formula & space group & theory & B0 [GPa] \\
\hline
Ti4O5 & I4/m & r2SCAN+U & 180 \\